{"compound": "a free-standing (111) film of 4 cation layers cut from non-polar orthorhombic (Pbcn) HfO2", "system": "indexed on a 4.9 × 5.7 × 5.2 Å cell, bare", "method": "PBEsol on r²SCAN+rVV10 geometries", "remark": "not checked against measurements; it may have no barrier to the lower form; only metastable", "surface energy (mean of both faces) [J/m2]": 1.37, "energy relative to the bulk monoclinic (P21/c) phase [meV per cation]": 648.7, "magnitude of the difference between its faces' vacuum levels [eV]": 0.00}
{"compound": "Ca-doped polar orthorhombic HfO2 (Pca2₁) with Ca on 3.12% of cation sites and charge-compensating vacancies on 1.56% of O sites", "system": "+2% biaxially strained (001) film, disorder represented by a single Hf31CaO63 SQS, concerted polarization flip along the tetragonal pathway", "method": "HSE06 on r²SCAN+rVV10 geometries", "remark": "the tetragonal structure is no minimum here, so the path may pass by others", "calculated band gap (at the transition state) [eV]": 5.56}